formula & space group & system & theory & remark & result \\
\hline
Cs1 K1 Li2 Se4 Zr1 & P2 & -3% strain along [100], no Poisson relaxation & r2SCAN & - & total energy per atom referenced to zero strain 3.393 meV atom⁻¹; uniaxial tensile stress (negative in compression) -1.204 GPa \\
Mo1 N2 Nb1 & Pnnm & - & r2SCAN & - & heat of formation -0.83 eV/atom \\
As1 La6 P3 Se2 & C2 & (100) in-plane biaxial strain of +1.6% & r2SCAN & - & density of states N(E) averaged over approximately E_F ± 0.4 eV 0.343 states/eV per atom; total energy per atom referenced to zero strain 5.401 meV atom⁻¹; average in-plane normal stress (+ tensile, − compressive) 1.879 GPa \\
Ca4Mn4Sn3Ge & I4mm & on the lattice of Sr4Mn4Sn3Ge & MACE-MPA-0 (machine-learned potential) & - & softest optical mode frequency at q = 0 (negative if unstable) 52.67 1/cm \\
C2 Mn1 N2 S1 Se1 & Cm & - & GW (G0W0 from HSE06) & not the ground state & calculated energy band gap 4.48 eV \\
Ba2Mg2SeS3 & Pmm2 & +2% uniaxial strain along [001] & r2SCAN & - & static k value 13.2 \\
LiBa2AgBi2 & P-6m2 & - & PBEsol & - & heat of formation -0.77 eV/atom \\
BiInS3 & P21/m & +1.6% biaxial strain in the (010) plane & PBEsol & - & softest optical mode frequency at q = 0 (negative if unstable) 41.20 1/cm; orientationally averaged electronic relative permittivity ε_r,∞ 9.995; isotropically averaged refractive index n(λ → ∞) 3.162 \\
InVO2 & R-3m & - & PBEsol & - & softest optical mode frequency at q = 0 (negative if unstable) 51.91 1/cm \\
ordered Ga0.2Al0.8As0.8Sb0.2 & I-4m2 & - & PBEsol & - & average volume per atom 24.0 Å³/atom \\
P2 S1 Se2 & R-3m & - & rVV10 & without LO-TO splitting & highest Γ-point phonon frequency 352 1/cm \\
ordered In0.5Al0.5P0.75As0.25 & R3m & (0001) in-plane biaxial strain of +1.5% & PET-OMAD-S (machine-learned potential) & - & average volume per atom 24.0 Å³/atom \\
Be1 Li1 P1 & P-6m2 & - & PBEsol & - & density of states N(E) averaged over approximately E_F ± 0.2 eV 0.181 states/eV per atom; mean Fermi speed 12.09 10⁵ m/s \\
Al1 B1 Ga2 Sb4 & R3m & - & PBEsol & - & bulk modulus 59 GPa \\
ordered KNa0.5Li0.5S & P-4m2 & - & PBEsol & - & softest optical mode frequency at q = 0 (negative if unstable) 94.95 1/cm; mean κ_lat (T = 300 K) 1.421 W/m·K; κ_L (⊥ c, 300 K) 1.382 W/m·K; c-axis κ_lat at room temperature 1.498 W/m·K; average lattice thermal conductivity of the isotopically pure crystal at room temperature 1.424 W/m·K; orientationally averaged electronic relative permittivity ε_r,∞ 3.650 \\
Pt1 Si4 Ti1 Zr2 & Pm & - & PET-OMat-S (machine-learned potential) & - & bulk modulus 141 GPa \\